Simulation summary

- InGa2P3 (P3m1): r2SCAN lattice parameter along the a axis 3.958 angstrom, lattice constant c 9.744 angstrom
- CuNi2I6 (C2/m), isolated sheet, 1L: HSEsol (remark: not the ground state) theoretical bandgap 0.0 eV
- InGaP2 (P3m1), neutral Ga vacancy, periodic cell with 36 atoms: PBEsol (remark: doubtful) total spin moment ms of the cell 0.173 μB, maximum atom-resolved spin moment 0.019 μB
- Na2PdAs2 (Cmcm): PBE lattice parameter along the a axis 6.011 angstrom, cell parameter along the b axis 13.53 angstrom, lattice constant c 5.758 angstrom, ρ 4.286 g/cm^3, average nearest-neighbour interatomic distance 2.722 angstrom, Pd–neighbour distance averaged over the 4 closest atoms 2.532 angstrom
- Zr6Co4GeSi5 (Cm), substitutional vanadium on the Zr site (site 5 of 6), 8.33% V doping: PBEsol density of states within about 0.4 eV of the Fermi energy 0.745 states/eV per atom
- GePb3C3Sn (P3m1): PBEsol mean atomic volume 21 Å³/atom
- HfPt2Se5Te (Cm): PET-OMAD-S (machine-learned potential) (remark: doubtful: it includes the strain energy of another functional's geometry) E_form -0.6 eV/atom
- Zn3SnTe4 (Pm-3m): PBEsol B0 59 GPa
- Ga6P3As2Sb (P3m1), substitutional C on the As site (site 1 of 2), substitution level 1/6: LDA (remark: doubtful) theoretical highest occupied to lowest unoccupied eigenvalue gap 0.000 eV
- Eu4Se3S (Pm-3m): PBEsol ρ 7.074 g/cm^3, average nearest-neighbour interatomic distance 2.952 angstrom, lattice parameter along the a axis 5.904 angstrom, S–neighbour distance averaged over the 6 closest atoms 2.952 angstrom, Se–neighbour distance averaged over the 6 closest atoms 2.952 angstrom
- Be2SiGeAs4 (I-4): PBE+D3(BJ) hole conductivity effective mass (directional harmonic mean) 0.183 m₀
- TaNb3Se8 (P2/m), Sb substituting for Nb (site 1 of 2), 1 in 6: PET-OMat-S (machine-learned potential) substitution energy E_sub 2.0 eV
- SiC (C2/m): r²SCAN+D3(BJ) E_form 0.2 eV/atom; vs observed: SiC (phase not stated): formation enthalpy -65.3 kJ/mol, or -0.338 eV/atom (298 K, marked uncertain)
- Fe4Co(001) surface (I4/mmm), 21.1 Å thin film: PBEsol (remark: doubtful) density of states within about 0.2 eV of the Fermi energy 0.870 states/eV per atom, spin polarization ratio near the Fermi energy -29.91 %
- MgMn6Sn3Ge3 (P-6m2): PET-OMat-S (machine-learned potential) B0 94 GPa
- KLaTi2O6 (Amm2), substitutional N on the O site (site 3 of 3), substitution level 1/18: PBE total spin moment ms of the cell 1 μB
- NbWMo2 (Cmm2), neutral Mo vacancy (14-fold site), relative to the pure elements, supercell of 36 atoms: PBE E_f 3.6 eV
- GaAlNP(11-20) surface (P3m1), 6.9 Å thin film: AM05 theoretical bandgap 1.5 eV
- YIn3N4 (Pm-3m): r2SCAN density of states within about 0.4 eV of the Fermi energy 0.015 states/eV per atom
- Hf2CSn MAX phase, neutral O interstitial defect, relative to the pure elements, supercell of 32 atoms: PW91 (remark: doubtful: it includes the strain energy of another functional's geometry) E_f -2.4 eV
- B2 CoFe(110) surface, 11.9 Å thin film: PBE magnetic moment per atom 2.2 μB per atom
- CsCl-type VFe(110) surface, 16.1 Å thin film: PBEsol surface energy γ 2.6 J/m^2
- Fe2PdCo3Ni3 (P31m): EAM (force field) B0 157 GPa
- AlGa2As3 (P3m1), (11-20) surface, 10.0 Å film: rev-vdW-DF2 (remark: doubtful: it includes the strain energy of another functional's geometry) surface energy γ 0.8 J/m^2
- AuAg3 (P63/mmc), substitutional Pd on the Au site, substitution level 1/6: PET-OMat-S (machine-learned potential) substitution energy E_sub 0.0 eV
- MnFePdSi (F-43m): RPBE magnetic moment per atom 1.2 μB per atom
- YScAl2O6 (R3): AM05 me* 0.67 m₀
- Cd2SeSO8 (Pm), neutral Cd vacancy (site 2 of 2), relative to the pure elements, supercell of 24 atoms: revPBE+D3(BJ) (remark: doubtful: it includes the strain energy of another functional's geometry) E_f 5.8 eV
- TiSi5C6 (P3m1), substitutional B on the C site (site 1 of 6), 16.7% B doping: PBE total spin moment ms of the cell 1 μB, maximum atom-resolved spin moment 0.403 μB
- R8 Ge, (0001) biaxial strain, ε∥ = +2.4%: LAK density of states within about 0.4 eV of the Fermi energy 0.083 states/eV per atom
- In4GaP5 (Imm2): PET-OMat-S (machine-learned potential) softest optical mode frequency at q = 0 (negative if unstable) 55.89 cm⁻¹
- sphalerite-type CdSe(110) surface, 13.2 Å thin film: PBEsol electron affinity χ 4.7 eV; vs observed: CdSe (wurtzite, P63mc): electron affinity 4.95 eV (300 K)